{"formula": "Ba2Y2Sn2O", "sg": "I4/mmm", "xc": "MACE-MPA-0+D3(BJ) (machine-learned potential)", "Voigt–Reuss–Hill shear modulus [GPa]": 27.40, "Young's modulus (Voigt–Reuss–Hill average) [GPa]": 67.92, "C11 [GPa]": 87.25, "C12 [GPa]": 38.93, "C13 [GPa]": 19.37, "C33 [GPa]": 68.59}
{"formula": "Hf6RhPb2", "sg": "P-62m", "xc": "SevenNet-0 (machine-learned potential)", "bulk modulus [GPa]": 107}
{"formula": "RuWPtAl", "sg": "F-43m", "xc": "r2SCAN", "N(E) within ~0.2 eV of E_F [states/eV per atom]": 1.030, "mean magnitude of the group velocity on the Fermi surface [10⁵ m/s]": 2.318}
{"formula": "RuCo2PtRh2Al6", "sg": "Pmm2", "xc": "vdW-DF-C09", "remark": "doubtful: it includes the strain energy of another functional's geometry", "formation enthalpy [eV per atom]": -0.8}
{"formula": "CaLaIrCo", "sg": "Amm2", "xc": "vdW-DF-cx", "cell volume per atom [Å³ per atom]": 23}
{"formula": "MnFe3Co3Pt", "sg": "Pmm2", "case": "+0.8% biaxial strain in the (010) plane", "xc": "PBEsol", "net spin moment [μ_B/atom]": 1.9}
{"formula": "IrN2", "sg": "P21/c", "case": "-2.25% biaxial strain in the (100) plane", "xc": "r2SCAN", "electron effective mass m* [m₀]": 1.79}
{"formula": "fcc argon", "sg": "Fm-3m", "case": "under 3 GPa pressure", "xc": "PET-OMat-S+D3(BJ) (machine-learned potential)", "cell volume per atom [Å³ per atom]": 32}
{"formula": "NbCoGe", "sg": "Pnma", "case": "+0.75% uniaxial strain along [001]", "xc": "r2SCAN", "computed energy gap [eV]": 0.0}
{"formula": "ZnLa5S8", "sg": "I-4", "xc": "BLYP", "remark": "doubtful: it includes the strain energy of another functional's geometry", "formation enthalpy [eV per atom]": -2.0}
{"formula": "Ga4AsSb3", "sg": "I-42m", "xc": "PBEsol", "cell volume per atom [Å³ per atom]": 27}
{"formula": "SrMoWS6", "sg": "C2/m", "xc": "TASK", "hole effective mass m_h* harmonically averaged over directions [m₀]": 0.794}